{"compound": "hydrogen bromide phase III", "space_group": "Cmc21, orthorhombic", "system": "+1.2% biaxial strain in the (001) plane", "method": "rev-vdW-DF2", "harmonic average of the effective mass of holes over crystal directions [m_e]": 1.221, "ΔE vs. the undeformed cell [meV/atom]": 0.084, "average in-plane stress (tensile positive) [GPa]": 0.113}
{"compound": "orthorhombic AgCNS", "space_group": "Pnnm, orthorhombic", "method": "r2SCAN", "harmonic average of the effective mass of holes over crystal directions [m_e]": 0.905}
{"compound": "C4H20Cl6Ir2O6", "space_group": "P-1, triclinic", "method": "r²SCAN+D3(BJ)-ATM", "remark": "doubtful", "harmonic average of the effective mass of holes over crystal directions [m_e]": 8.346}
{"compound": "C4Se6", "space_group": "P21/c", "method": "MGGAC", "harmonic average of the effective mass of holes over crystal directions [m_e]": 1.549}
{"compound": "Cs2PtI6", "space_group": "Fm-3m", "system": "+0.75% biaxial strain in the (111) plane", "method": "PBEsol", "remark": "doubtful", "harmonic average of the effective mass of holes over crystal directions [m_e]": 0.778}
{"compound": "InSiGe2C3N", "space_group": "Pm, monoclinic", "method": "r2SCAN", "harmonic average of the effective mass of holes over crystal directions [m_e]": 0.506}
{"compound": "ordered Cd0.25Mg0.75S0.625Te0.375", "space_group": "P3m1, trigonal", "system": "+1% biaxial strain in the (0001) plane", "method": "r²SCAN+rVV10", "harmonic average of the effective mass of holes over crystal directions [m_e]": 0.382}
{"compound": "BaSiO3 (barium metasilicate)", "space_group": "P212121, orthorhombic", "system": "-1.2% biaxial strain in the (100) plane", "method": "r2SCAN", "harmonic average of the effective mass of holes over crystal directions [m_e]": 8.123, "ΔE vs. the undeformed cell [meV/atom]": 1.958, "average in-plane stress (tensile positive) [GPa]": -1.359}